Computed values

With DFT-LDA, we obtain for KTaO₃ perovskite ((111) film at 0% biaxial strain, space group Pm-3m, pseudocubic axes a ≤ b ≤ c, single domain at 0 K and fixed strain) (remark: the same calculation in r2SCAN+rVV10 missed its lab check; the soft mode is very sensitive to the pseudopotentials) a cross-plane relative permittivity εr from the D–E chord between ±1 MV/cm of 134, a through-thickness polarization induced by a 1 MV/cm field of 11.73 μC cm⁻² and an energy stored per unit volume at a through-thickness field of 1 MV/cm of 5.38 J/cm³.
Calculations on TiO₂ in the rutile structure with B on 1 of the Ti sites and F on 1 of the O sites in 16 formula units (lowest-energy arrangement identified, unstressed, P1, a ≤ b in the ideal rutile setting, single-domain constant-strain response at 0 K) with DFT-LDA (remark: the same calculation in r2SCAN+rVV10 missed its lab check; the rutile cell can't hold a distortion that may lower it; the cell is polar, so this may be a frozen ferroelectric's response; undoped rutile TiO2 comes out much too soft) yield a dielectric constant along c between fields of ±1 MV/cm of 137, an induced polarization at 1 MV/cm in the stiffer direction along the c axis of 11.96 μC cm⁻², a stored energy density at 1 MV/cm along c (stiffer field polarity) of 5.79 J/cm³, an induced polarization at 1 MV/cm in the softer direction along the c axis of 12.18 μC cm⁻² and an ESD at 1 MV/cm (along c, softer polarity) of 5.90 J/cm³.
Calculations on a perovskite (CaTiO₃)_8 cell with 1 H inserted interstitially and In occupying 1 of the Ti positions (lowest-energy config. found, stress = 0, SG P1, pseudocubic a ≤ b ≤ c, single domain, 0 K, const. strain) with DFT (PBEsol) (remark: the same calculation in r2SCAN+rVV10 missed its lab check; the cell is polar, so this may be a frozen ferroelectric's response; r2SCAN+rVV10 overestimates undoped CaTiO3's permittivity) yield an effective dielectric constant along the b axis over a ±1 MV/cm field range of 125, an induced polarization along b at 1 MV/cm (stiffer sense) of 7.51 μC cm⁻², a charged energy density for a b-axis field of 1 MV/cm with the dielectrically stiffer polarity of 3.13 J/cm³, a field-induced polarization at 1 MV/cm along b in the softer sense of 14.44 μC cm⁻² and a volumetric capacitive energy density at 1 MV cm⁻¹ along b, for the field sign giving the larger induced polarization of 4.62 J/cm³.
With DFT (PBEsol), we obtain for the 8-formula-unit perovskite SrHfO₃ cell containing 2 In in place of Hf and 1 vacant O site (lowest-energy configuration found, zero stress, space group Pm, pseudocubic axes a ≤ b ≤ c, single-domain response at 0 K and constant strain) (remark: not checked against measurements) an effective dielectric constant along the a axis over a ±1 MV/cm field range of 28.0, a P_ind along a at 1 MV/cm of 2.39 μC cm⁻² and an ESD at 1 MV/cm along a of 1.20 J/cm³.
With r²SCAN+rVV10 with PBEsol's Born charges and ε∞, we obtain for (In, Ta) co-doped anatase TiO₂ (1 In_Ti + 1 Ta_Ti in 16 f.u.) (lowest-energy ordering among those searched, stress-free, space group Pm, ideal anatase axes with a ≤ b, single domain at 0 K, strain fixed) (remark: this method missed its lab check; functionals disagree on whether it's polar) an effective dielectric constant along the b axis over a ±1 MV/cm field range of 63.0, an induced dipole moment per unit volume along b in a 1 MV/cm field of 5.49 μC cm⁻² and an energy stored per unit volume in a 1 MV/cm field parallel to b of 2.69 J/cm³.
Calculations on anatase TiO2 with 1 Gd for Ti and 1 interstitial H in 16 formula units (lowest arrangement found, stress-free, space group Pm, the ideal anatase cell's axes a ≤ b, single domain at 0 K and fixed strain) with r²SCAN+rVV10 with PBEsol's Born charges and ε∞ (remark: this method missed its lab check; functionals disagree on whether it's polar) yield an effective dielectric constant along the a axis over a ±1 MV/cm field range of 53.8, a P_ind along a at 1 MV/cm of 4.67 μC cm⁻² and an ESD at 1 MV/cm along a of 2.31 J/cm³.
With DFT (PBEsol), we obtain for rutile-structured TiO₂ with V-for-Ti and N-for-O substitutions (1 and 1, respectively, per 16-f.u. supercell) (clamped single-domain crystal at 0 K, lowest-energy atomic arrangement found, optimized at zero stress, space group Cm, referred to ideal rutile axes a ≤ b) (remark: the same calculation in r2SCAN+rVV10 missed its lab check; seems to include a switch that may be irreversible; the cell is polar, so this may be a frozen ferroelectric's response; undoped rutile TiO2 comes out much too soft) a dielectric constant along c between fields of ±1 MV/cm of 326, an induced polarization at 1 MV/cm in the stiffer direction along the c axis of 15.81 μC cm⁻², a stored energy density at 1 MV/cm along c (stiffer field polarity) of 6.79 J/cm³, an induced polarization at 1 MV/cm in the softer direction along the c axis of 41.77 μC cm⁻² and an ESD at 1 MV/cm (along c, softer polarity) of 16.97 J/cm³.
With DFT-LDA, we obtain for perovskite BaTiO3 with 4 Sr for Ba and 4 Hf for Ti in 8 formula units (one quasi-random cell, stress-free, space group P1, pseudocubic axes a ≤ b ≤ c, single domain at 0 K and fixed strain) (remark: the same calculation in r2SCAN+rVV10 missed its lab check; the cell is polar, so this may be a frozen ferroelectric's response) an effective dielectric constant along the b axis over a ±1 MV/cm field range of 60.7, an induced polarization along b at 1 MV/cm (stiffer sense) of 5.10 μC cm⁻², a charged energy density for a b-axis field of 1 MV/cm with the dielectrically stiffer polarity of 2.50 J/cm³, a field-induced polarization at 1 MV/cm along b in the softer sense of 5.48 μC cm⁻² and a volumetric capacitive energy density at 1 MV cm⁻¹ along b, for the field sign giving the larger induced polarization of 2.73 J/cm³.